At the PET-OMat-S (machine-learned potential) level, monoclinic Mg₂ZnS₃ (Cc) (fixed Mg₂ZnSe₃ cell) (remark: without LO-TO splitting) shows an ω_max(Γ) of 266 1/cm.
According to rMS-RPBEl, orthorhombic Sn₂GeSi (Pmm2) has a formation enthalpy of 0.14 eV per atom.
At the BEEF-vdW level, hexagonal LiVTe₂ (P6₃/mmc) (remark: doubtful: the result may have an error that comes from the set-up or the analysis) shows a lowest optical phonon frequency at Γ (imaginary shown as negative) of 35.65 1/cm.
According to SevenNet-0 (machine-learned potential), tetragonal Cs₂YbCl₄ (I4/mmm) (at 3 GPa) has a lowest optical phonon frequency at Γ (imaginary shown as negative) of 36.18 1/cm.
At the LDA level, tetragonal LaGaAl₃ (I4mm) shows a mean atomic volume of 19.7 Å3/atom.
At the BEEF-vdW level, tetragonal Cs₂CaH₂F₂ (I4/mmm) (at 2 GPa) shows a mean atomic volume of 22.4 Å3/atom.
According to PBEsol, NiAu2Zn3 (P4/mmm) has a room-temperature resistivity of 8.6 micro-ohm cm.
According to optB86b-vdW, tetragonal ZrTiAg (P4/mmm) has a formation enthalpy of -0.07 eV per atom.
At the HSE06 level, trigonal V₂PdAuS₄ (P-3m1) (remark: doubtful: it includes the strain energy of another functional's geometry) shows a formation enthalpy of -0.84 eV per atom.
According to LDA, orthorhombic Li₄CuNBrCl (Imm2) has a mean atomic volume of 15.2 Å3/atom.
According to PBEsol, rhombohedral BaSrBiBr (R-3m) has a CBM effective mass of 0.20 m0.
According to vdW-DF-cx, trigonal NiSe₂ (nickel diselenide) (P-3m1) (biaxially strained by +1.2% in the (0001) plane) has a lowest optical phonon frequency at Γ (imaginary shown as negative) of 123.9 1/cm.
According to PBEsol, tetragonal AlSc₄Zr (P4/mmm) (remark: without LO-TO splitting) has an ω_max(Γ) of 283 1/cm.
According to AFQMC, tetragonal Li₂MgGeS₄ (I-4) has an energy of cohesion of 3.863 eV per atom.
According to PET-OMat-S (machine-learned potential), rhombohedral Au₃Sn₂Pb (R32) has a bulk modulus K of 67 GPa.
According to GW (G0W0 from r²SCAN), Pb5CdS6 (C2/m) has a theoretical energy band gap of 1.28 eV.